According to HSE06 hybrid DFT, a Pb-on-Al substitution in InAl7N8 in Cm, #8 (ordered alloy, Wyckoff position 2a, coordinated by 4 N at an average distance of 1.91 Å) has a d_NN(Pb–N) at q = +1 of 2.11 Å, a lead displacement from the lattice site in the +1 charge state of 0.01 Å, a d_NN(Pb–N) at q = 0 of 2.19 Å, a lead displacement from the lattice site in the 0 charge state of 0.06 Å, a d_NN(Pb–N) at q = -1 of 2.27 Å and a lead displacement from the lattice site in the -1 charge state of 0.14 Å.